DFT (r2SCAN) predicts that Ag3AlGe2 in P63/mmc has a volume of 17.4 Å³ per atom.
DFT (r2SCAN) gives yttrium manganese carbide (YMnC2) in Amm2 a shear elastic modulus of 99 GPa and a modulus of elasticity of 241 GPa.
r2SCAN+D4 predicts that C15H7N5Se in P2_1 has a formation energy of 0.15 eV per atom.
DFT (r2SCAN) predicts that YCu2Si in Cmcm has a ρ of 6.01 g/cm^3, a ΔE vs. competing phases of 16 meV per atom, a cohesive energy of the solid of 4.68 eV per atom and a density of states at the Fermi level of 0.39 per eV per atom.
DFT (r2SCAN) gives magnesium tungsten molybdenum nitride (MgW2MoN6) in R3m a net magnetization of 0.00 μB per atom.
G0W0@r2SCAN predicts that Cs8Pb3Sn2S4 in P1 (start: r²SCAN) has a lowest direct QP gap from one-shot GW starting from r2SCAN of 1.97 eV and an offset of the smallest direct gap above the band gap in G0W0 starting from r2SCAN of 0.13 eV.
r2SCAN+rVV10 predicts that titanium niobium phosphide (Ti3NbP5) in P2_1/m has a ρ of 4.72 g/cm^3, a ΔE vs. competing phases of 76 meV per atom, a cohesive energy of the solid of 5.44 eV per atom and a density of states at the Fermi level of 0.38 per eV per atom.
DFT (r2SCAN) predicts that neodymium copper titanium oxide (Nd2CuTiO6) in P-1 (remark: 4f moments left out) has a largest atomic magnetic moment of 0.66 μB, a μ_0M_s of 0.00 T and an energy gain of the FM state over the most stable alternative spin configuration of -8.7 meV per magnetic atom.